According to DFT-r2SCAN, Ni3AuN [Pmmm] has a mean atoms-in-molecules (AIM) charge on Ni of 0.53 e, a mean atoms-in-molecules (AIM) charge on Au of -0.45 e and a mean atoms-in-molecules (AIM) charge on N of -1.15 e.

According to r²SCAN+U, Na2MnGeO4 [Pc] has an elastic stiffness constant C11 of 98.8 GPa, an elastic stiffness constant C12 of 46.1 GPa, an elastic stiffness constant C13 of 58.9 GPa, an elastic stiffness constant C22 of 109 GPa, an elastic stiffness constant C23 of 70.3 GPa and an elastic stiffness constant C33 of 108 GPa.

According to DFT-r2SCAN, Ca2CeS4 [Pbam] has an average volume per atom of 24.6 Å^3/atom.

At the DFT-r2SCAN level, CuZn7 [Fm-3m] shows an enthalpy of formation of 0.01 eV atom⁻¹.